When RuNb₅CN₅ in P3m1 is calculated with PET-OMat-S (machine-learned potential), the volume is 11.2 Å³ per atom.

We ran PBEsol+D3(BJ) on CBrN in Pmmn (at 8 GPa) and found that its volume is 14.9 Å³ per atom.

We ran DFT (LDA) on Ga₃InNP₂As in Pmm2 and found that its volume is 19.0 Å³ per atom.

We ran DFT-r2SCAN on GaAlCo₄Fe₂C₂ in I4/mmm and found that its volume is 10.6 Å³ per atom.